Simulation summary

compound, symmetry, system, method, remark, result
zinc blende AlAs, -, "As-site H (H_As), charge state 0, off-center H resembling a vacancy-interstitial pair, defect density 1e20 cm⁻³", r²SCAN + T-matrix and Boltzmann transport, this method missed its lab check, avg. phonon-defect relaxation rate 1/τ_def (f = 0.5 THz) 0.085 ns⁻¹; avg. phonon-defect relaxation rate 1/τ_def (f = 1 THz) 1.6 ns⁻¹; avg. phonon-defect relaxation rate 1/τ_def (f = 1.5 THz) 13 ns⁻¹; avg. phonon-defect relaxation rate 1/τ_def (f = 2 THz) 69 ns⁻¹; avg. phonon-defect relaxation rate 1/τ_def (f = 3 THz) 76 ns⁻¹; avg. phonon-defect relaxation rate 1/τ_def (f = 4 THz) 93 ns⁻¹
monoclinic Ga2O3, -, "Ga-site Ta (Ta_Ga), q = +2 defects on Ga(oct) sites at 1E20/cm³, excl. free-carrier scattering", HSE06 (partly with r²SCAN force constants) + T-matrix and Boltzmann transport, the same calculation in r2SCAN missed its lab check on dopants that give free carriers; the defect's scattering is probably a little low; the longest shear waves are probably too slow, avg. phonon-defect relaxation rate 1/τ_def (f = 1 THz) 1.2 ns⁻¹
3C-SiC, F-43m, "C-site O (O_C), q = +2, defect density 1×10²⁰ cm⁻³, without phonon-carrier scattering", PBEsol (partly with r²SCAN force constants) + T-matrix and Boltzmann transport, the same calculation in r2SCAN missed its lab check on dopants that give free carriers; the defect's scattering is probably a little low, avg. phonon-defect relaxation rate 1/τ_def (f = 2 THz) 0.13 ns⁻¹; avg. phonon-defect relaxation rate 1/τ_def (f = 3 THz) 0.86 ns⁻¹; avg. phonon-defect relaxation rate 1/τ_def (f = 4 THz) 4.2 ns⁻¹; avg. phonon-defect relaxation rate 1/τ_def (f = 6 THz) 160 ns⁻¹; avg. phonon-defect relaxation rate 1/τ_def (f = 8 THz) 59 ns⁻¹; avg. phonon-defect relaxation rate 1/τ_def (f = 12 THz) 63 ns⁻¹
c-BP, -, "Li at an interstitial site (Li_i), q = +1, defect density 1×10²⁰ cm⁻³, without phonon-carrier scattering", HSE06 (partly with r²SCAN force constants) + T-matrix and Boltzmann transport, the same calculation in r2SCAN missed its lab check on dopants that give free carriers, avg. phonon-defect relaxation rate 1/τ_def (f = 1.5 THz) 0.0073 ns⁻¹; avg. phonon-defect relaxation rate 1/τ_def (f = 2 THz) 0.023 ns⁻¹; avg. phonon-defect relaxation rate 1/τ_def (f = 3 THz) 0.13 ns⁻¹; avg. phonon-defect relaxation rate 1/τ_def (f = 4 THz) 0.44 ns⁻¹; avg. phonon-defect relaxation rate 1/τ_def (f = 6 THz) 3.7 ns⁻¹; avg. phonon-defect relaxation rate 1/τ_def (f = 8 THz) 27 ns⁻¹
zincite (ZnO), -, "Zn-site P (P_Zn), q = +3, defect density 1×10²⁰ cm⁻³, without phonon-carrier scattering", HSE06 (partly with r²SCAN force constants) + T-matrix and Boltzmann transport, the same calculation in r2SCAN missed its lab check on dopants that give free carriers; the defect's scattering is probably a little low; the longest shear waves are probably too slow, avg. phonon-defect relaxation rate 1/τ_def (f = 0.5 THz) 0.097 ns⁻¹; avg. phonon-defect relaxation rate 1/τ_def (f = 1 THz) 1.5 ns⁻¹
cubic BN, F-43m, "V_B, q = -3, defect density 1×10²⁰ cm⁻³, without phonon-carrier scattering", PBEsol (partly with r²SCAN force constants) + T-matrix and Boltzmann transport, the same calculation in r2SCAN missed its lab check on dopants that give free carriers; the defect's scattering is probably a little low; a lower structure may have been missed; this charge state may not be the stable one, avg. phonon-defect relaxation rate 1/τ_def (f = 3 THz) 0.16 ns⁻¹; avg. phonon-defect relaxation rate 1/τ_def (f = 4 THz) 0.52 ns⁻¹; avg. phonon-defect relaxation rate 1/τ_def (f = 6 THz) 2.7 ns⁻¹; avg. phonon-defect relaxation rate 1/τ_def (f = 8 THz) 9.3 ns⁻¹; avg. phonon-defect relaxation rate 1/τ_def (f = 12 THz) 71 ns⁻¹; avg. phonon-defect relaxation rate 1/τ_def (f = 16 THz) 150 ns⁻¹
monoclinic HfO2, P21/c, "vacancy on O's site, threefold O site, charge +2, no free-carrier scattering, 1e20 defects/cm³", PBEsol (partly with r²SCAN force constants) + T-matrix and Boltzmann transport, the same calculation in r2SCAN missed its lab check on dopants that give free carriers; the defect's scattering is probably a little low; the host's anharmonic force constants fit less well than usual; a lower structure may have been missed; this charge state may not be the stable one, avg. phonon-defect relaxation rate 1/τ_def (f = 1.5 THz) 4.1 ns⁻¹; avg. phonon-defect relaxation rate 1/τ_def (f = 2 THz) 16 ns⁻¹; avg. phonon-defect relaxation rate 1/τ_def (f = 3 THz) 58 ns⁻¹; avg. phonon-defect relaxation rate 1/τ_def (f = 4 THz) 73 ns⁻¹; avg. phonon-defect relaxation rate 1/τ_def (f = 6 THz) 98 ns⁻¹; avg. phonon-defect relaxation rate 1/τ_def (f = 8 THz) 120 ns⁻¹
wurtzite BeO, P63mc, "H at an interstitial site (H_i), q = -1, defect density 1×10²⁰ cm⁻³, without phonon-carrier scattering", HSE06 (partly with r²SCAN force constants) + T-matrix and Boltzmann transport, the same calculation in r2SCAN missed its lab check on dopants that give free carriers; the defect's scattering is probably a little low, avg. phonon-defect relaxation rate 1/τ_def (f = 3 THz) 0.59 ns⁻¹; avg. phonon-defect relaxation rate 1/τ_def (f = 4 THz) 1.9 ns⁻¹; avg. phonon-defect relaxation rate 1/τ_def (f = 6 THz) 9.5 ns⁻¹; avg. phonon-defect relaxation rate 1/τ_def (f = 8 THz) 43 ns⁻¹; avg. phonon-defect relaxation rate 1/τ_def (f = 12 THz) 110 ns⁻¹; avg. phonon-defect relaxation rate 1/τ_def (f = 16 THz) 120 ns⁻¹
cubic diamond (C), -, "substitutional Cl atom (Cl_C), defect charge -1, spin moment 2 μ_B, concentration 1·10²⁰ cm⁻³, neglecting scattering by free electrons and holes", r²SCAN + T-matrix and Boltzmann transport, this method missed its lab check on dopants that give free carriers; leaves out scattering by the defect's spin or reorientation, avg. phonon-defect relaxation rate 1/τ_def (f = 4 THz) 0.75 ns⁻¹; avg. phonon-defect relaxation rate 1/τ_def (f = 6 THz) 6.3 ns⁻¹; avg. phonon-defect relaxation rate 1/τ_def (f = 8 THz) 82 ns⁻¹; avg. phonon-defect relaxation rate 1/τ_def (f = 12 THz) 150 ns⁻¹; avg. phonon-defect relaxation rate 1/τ_def (f = 16 THz) 140 ns⁻¹; avg. phonon-defect relaxation rate 1/τ_def (f = 24 THz) 150 ns⁻¹
zinc blende GaP, F-43m, "Ga-site Mo (Mo_Ga), defect charge +1, spin moment 2 μ_B, concentration 1·10²⁰ cm⁻³, neglecting scattering by free electrons and holes", r²SCAN + T-matrix and Boltzmann transport, this method missed its lab check on dopants that give free carriers; the defect's scattering is probably a little low; leaves out scattering by the defect's spin or reorientation, avg. phonon-defect relaxation rate 1/τ_def (f = 0.5 THz) 0.0070 ns⁻¹; avg. phonon-defect relaxation rate 1/τ_def (f = 1 THz) 0.12 ns⁻¹; avg. phonon-defect relaxation rate 1/τ_def (f = 1.5 THz) 0.77 ns⁻¹; avg. phonon-defect relaxation rate 1/τ_def (f = 2 THz) 3.3 ns⁻¹; avg. phonon-defect relaxation rate 1/τ_def (f = 3 THz) 33 ns⁻¹
monoclinic ZrO2, P21/c, "H at an interstitial site (H_i), q = +1, defect density 1×10²⁰ cm⁻³, without phonon-carrier scattering", PBEsol (partly with r²SCAN force constants) + T-matrix and Boltzmann transport, the same calculation in r2SCAN missed its lab check on dopants that give free carriers; the defect's scattering is probably a little low; the host's anharmonic force constants fit less well than usual, avg. phonon-defect relaxation rate 1/τ_def (f = 1.5 THz) 0.36 ns⁻¹; avg. phonon-defect relaxation rate 1/τ_def (f = 2 THz) 1.0 ns⁻¹; avg. phonon-defect relaxation rate 1/τ_def (f = 3 THz) 6.9 ns⁻¹; avg. phonon-defect relaxation rate 1/τ_def (f = 4 THz) 24 ns⁻¹; avg. phonon-defect relaxation rate 1/τ_def (f = 6 THz) 46 ns⁻¹; avg. phonon-defect relaxation rate 1/τ_def (f = 8 THz) 56 ns⁻¹
zinc blende InP, -, "In-site C (C_In), neutral charge state, spin S = 1/2, off-site relaxation of carbon, concentration 1x10^20 cm^-3", HSE06 (partly with r²SCAN force constants) + T-matrix and Boltzmann transport, the same calculation in r2SCAN missed its lab check; leaves out scattering by the defect's spin or reorientation, avg. phonon-defect relaxation rate 1/τ_def (f = 0.5 THz) 0.079 ns⁻¹; avg. phonon-defect relaxation rate 1/τ_def (f = 1 THz) 1.8 ns⁻¹; avg. phonon-defect relaxation rate 1/τ_def (f = 1.5 THz) 19 ns⁻¹; avg. phonon-defect relaxation rate 1/τ_def (f = 2 THz) 56 ns⁻¹; avg. phonon-defect relaxation rate 1/τ_def (f = 3 THz) 96 ns⁻¹
beta-Si3N4, P63/m, "P on N's site, 6h N site, neutral, P relaxed off the site, 1e20 defects/cm³", PBEsol (partly with r²SCAN force constants) + T-matrix and Boltzmann transport, the same calculation in r2SCAN missed its lab check; this method makes the pure crystal's conductivity far too high, avg. phonon-defect relaxation rate 1/τ_def (f = 2 THz) 0.63 ns⁻¹; avg. phonon-defect relaxation rate 1/τ_def (f = 3 THz) 8.6 ns⁻¹; avg. phonon-defect relaxation rate 1/τ_def (f = 4 THz) 39 ns⁻¹; avg. phonon-defect relaxation rate 1/τ_def (f = 6 THz) 140 ns⁻¹; avg. phonon-defect relaxation rate 1/τ_def (f = 8 THz) 110 ns⁻¹; avg. phonon-defect relaxation rate 1/τ_def (f = 12 THz) 99 ns⁻¹
ZB GaAs, -, "Ga-site Al (Al_Ga), 1 × 10²⁰ neutral defects per cubic centimeter", r²SCAN + T-matrix and Boltzmann transport, this method missed its lab check, avg. phonon-defect relaxation rate 1/τ_def (f = 0.5 THz) 0.0042 ns⁻¹; avg. phonon-defect relaxation rate 1/τ_def (f = 1 THz) 0.076 ns⁻¹; avg. phonon-defect relaxation rate 1/τ_def (f = 1.5 THz) 0.52 ns⁻¹; avg. phonon-defect relaxation rate 1/τ_def (f = 2 THz) 3.6 ns⁻¹; avg. phonon-defect relaxation rate 1/τ_def (f = 3 THz) 29 ns⁻¹; avg. phonon-defect relaxation rate 1/τ_def (f = 4 THz) 5.7 ns⁻¹
alpha-Al2O3, R-3c, "Al-site Ni (Ni_Al), defect charge -1, spin moment 2 μ_B, concentration 1·10²⁰ cm⁻³, neglecting scattering by free electrons and holes", r²SCAN + T-matrix and Boltzmann transport, this method missed its lab check on dopants that give free carriers; the defect's scattering is probably a little low; leaves out scattering by the defect's spin or reorientation, avg. phonon-defect relaxation rate 1/τ_def (f = 2 THz) 0.19 ns⁻¹; avg. phonon-defect relaxation rate 1/τ_def (f = 3 THz) 1.3 ns⁻¹; avg. phonon-defect relaxation rate 1/τ_def (f = 4 THz) 5.9 ns⁻¹; avg. phonon-defect relaxation rate 1/τ_def (f = 6 THz) 100 ns⁻¹; avg. phonon-defect relaxation rate 1/τ_def (f = 8 THz) 100 ns⁻¹; avg. phonon-defect relaxation rate 1/τ_def (f = 12 THz) 94 ns⁻¹
cubic MgO, Fm-3m, "Mg-site Pb (Pb_Mg), 1 × 10²⁰ neutral defects per cubic centimeter", HSE06 (partly with r²SCAN force constants) + T-matrix and Boltzmann transport, the same calculation in r2SCAN missed its lab check, avg. phonon-defect relaxation rate 1/τ_def (f = 2 THz) 15 ns⁻¹; avg. phonon-defect relaxation rate 1/τ_def (f = 3 THz) 740 ns⁻¹; avg. phonon-defect relaxation rate 1/τ_def (f = 4 THz) 96 ns⁻¹; avg. phonon-defect relaxation rate 1/τ_def (f = 6 THz) 76 ns⁻¹; avg. phonon-defect relaxation rate 1/τ_def (f = 8 THz) 140 ns⁻¹; avg. phonon-defect relaxation rate 1/τ_def (f = 12 THz) 200 ns⁻¹